Calculated properties

compound	symmetry	functional	calculated E_gap [eV]
BaPO3	P321	r2SCAN	5.51
RbBr3	Pnma	r2SCAN	2.46
Zn2(NH2)F3	Cm	r²SCAN+rVV10	3.61
Th2N2BrF	R3m	r2SCAN	2.14
ZnPO3I	P21	HSE06	4.49
Mn2TlAsSe	I4mm	HSE06	1.49
Ti2IrB2	Cmmm	r2SCAN	0.00
NaSn2F5	P-1	HSE06	4.08